DFT results

| Compound | System | Theory | Remark | Result |
|---|---|---|---|---|
| dissociative attachment of a free electron to GeH(SiH3) (gas phase, products Ge(SiH3)⁻ and H) | - | ωB97M-V//ωB97X-D3(BJ) | not checked against measurements | E_th (thermochemical, 0 K) 1.31 eV |
| amorphous Si3N4, surface groups: 4.3 NH2/nm² + 4.3 NH/nm² | reaction N-H* + Ru(PhEt)(Et-chd) → N-Ru(Et-chd)(PhEt·H)* (Ru(PhEt)(Et-chd) = (1-ethyl-1,4-cyclohexadiene)(ethylbenzene)ruthenium), 1.16 nm² surface unit cell | r²SCAN+rVV10 | its edge-sharing tetrahedra may be unusually reactive; one patch of a glass that a learned potential made; the reference surface relaxed to a lower form; the slab has a lower form | H–C bond length of the newly formed bond in the product 1.09 angstrom; Ru–N bond length of the newly formed bond in the product 2.17 angstrom |